Simulation summary

Compound; System; Method; Remark; Undoped-host L-valley offset E_L − E_c [eV]; Doping-induced shift of the L valley relative to the conduction band edge [eV]; Γ-valley energy relative to the conduction band minimum in the undoped host [eV]; Doping-induced shift of the Γ valley relative to the conduction band edge [eV]
GaP (F-43m) at 6.25% Zn occupancy of the Ga site (1.5×10²¹ Zn atoms per cm³); neutral dopants arranged periodically, fixed undoped r2SCAN cell, without spin-orbit interaction; TASK on r2SCAN geometries; not checked against measurements; 0.239; -0.036; 0.808; -0.029